Simulation summary

MACE-MPA-0 (machine-learned potential) gives InOSc in R-3m a volume of 19 Å³ per atom.
PET-MAD-S 1.6 (machine-learned potential) predicts that a neutral Cu-on-Pd antisite (next to 2 Bi, 2 Cu and 8 Pd) in Pd6CuBi in P4/mmm (32-atom cell, from the pure elements) has a defect formation energy of 0.2 eV.
SevenNet-l3i5 (machine-learned potential) predicts that As4Au4S3Se in P1 (remark: doubtful: it includes the strain energy of another functional's geometry) has a ΔHf of 0.0 eV atom⁻¹.
MACE-MPA-0 (machine-learned potential) predicts that LiO3Ru in R-3c has a bulk elastic modulus of 157 GPa.
r²SCAN predicts that an AuBa6Pt2(10-10) slab in P-31m (6.8 Å thick) has a surface energy σ of 0.5 J/m^2.
PBEsol predicts that AlCo3CuTa in R3m has a volume of 12 Å³ per atom.
HSE06 predicts that the (11-20) face of potassium hexafluoroplatinate(V) in R-3m (3.8 Å thick) has an electron work function of 9.1 eV.
optB88-vdW predicts that a Ga3In2P5(100) slab in I-4m2 (4.0 Å thick) has an ionization potential of 5.5 eV.
MACE-MPA-0 (machine-learned potential) predicts that a neutral Ti monovacancy in titanium ditelluride in R-3m (36-atom simulation cell, Ti-rich chemical potentials) (remark: doubtful: it includes the strain energy of another functional's geometry) has a defect formation energy of 3.5 eV.
HSE12s predicts that an Ir atom occupying a Pt lattice site in L12 Fe3Pt (1 in every 8 substituted) has a DOS within ~0.4 eV of EF of 0.403 states/eV per atom, a spin polarization near the Fermi level of -49.78 %, a total spin magnetic moment of the cell of 79.61 Bohr magnetons and a largest single-site spin moment (m_max) of 3.421 Bohr magnetons.
r2SCAN+D3(BJ) gives Hf2PS2 in C2/m a volume of 20 Å³ per atom.
MACE-MPA-0 (machine-learned potential) predicts that Ge3N4O3Y2 in P-421m has a ΔHf of -1.4 eV atom⁻¹.